DFT results

Fm-3m PbS(111) on Pmn21 Cu3AsS4(010) by r²SCAN+rVV10 => work of separation 0.28 J/m², shortest distance across 3.05 Å, interface dipole -0.69 eV
B-ended AlB2(0001)–Sn(100) interface by r²SCAN+rVV10 => work of separation 1.33 J/m², work of adhesion (at most twice the metal's surface energy) 1.19 J/m², contact angle 0 degrees, spacing 2.40 Å
monoclinic Co2Al9(001)/tetragonal InGaSb2(001) [zincblende (100)] by r²SCAN+rVV10 (remark: this method failed a lab check: work of separation) => work of separation 1.64 J/m²
cubic Lu2O3(100)/monoclinic La2SiO5(100) by r²SCAN+rVV10 => work of separation 2.38 J/m², shortest distance across 2.21 Å, interface dipole 2.51 eV
P42/m PdS(110) on Fd-3m Si(110) by r²SCAN+rVV10 => work of separation 2.01 J/m², shortest distance across 2.15 Å, interface dipole 0.73 eV
cubic Co(111)/cubic K2Se(111) by r²SCAN+rVV10 (remark: this method failed a lab check: work of separation) => work of separation 0.57 J/m²
tetragonal TiAlN2(001) [rock salt (100)]/rhombohedral Bi4Te3(10-11) by r²SCAN+rVV10 (remark: this method failed a lab check: work of separation) => work of separation 1.26 J/m²
rhombohedral Bi2Se3(0001)/rhombohedral RbSmSe2(0001) by r²SCAN+rVV10 => work of separation 0.36 J/m², shortest distance across 3.56 Å, interface dipole 3.06 eV
monoclinic NdCuS2(001)/tetragonal LuVO4(100) by r²SCAN+rVV10 => work of separation 0.74 J/m², shortest distance across 2.03 Å, interface dipole 0.48 eV
Sr2TiO4(001)–Re(0001) interface by r²SCAN+rVV10 (remark: the interface didn't stay intact; this method failed a lab check: a work of adhesion's change between two substrates) => work of separation 1.33 J/m², work of adhesion (at most twice the metal's surface energy) 1.33 J/m², contact angle 126 degrees
cubic C(100)/orthorhombic RuGa2(010) by r²SCAN+rVV10 => work of separation 3.15 J/m², shortest distance across 2.01 Å, interface dipole 0.80 eV
hexagonal Tc(10-11)/cubic Sr3BiN(100) by r²SCAN+rVV10 (remark: this method failed a lab check: work of separation) => work of separation 2.06 J/m²
Fm-3m Al(110) on F-43m ZnS(110) by r²SCAN+rVV10 (remark: this method failed a lab check: work of separation) => work of separation 0.65 J/m²
Ta-ended tungsten carbide-type TaN(10−12)–TiAl(101) interface by r²SCAN+rVV10 (remark: this method failed its lab check) => work of separation 3.37 J/m², work of adhesion (at most twice the metal's surface energy) 3.37 J/m², contact angle 50 degrees
AlF3(11−20)–Ag(001) interface by r²SCAN+rVV10 (remark: this method failed a lab check: a work of adhesion's change between two substrates) => work of separation 0.30 J/m², work of adhesion (at most twice the metal's surface energy) 0.30 J/m², contact angle 140 degrees
monoclinic Nb6C5(11-1)/cubic Cu3Au(111) by r²SCAN+rVV10 => work of separation 3.06 J/m², shortest distance across 1.95 Å, contact potential -1.48 eV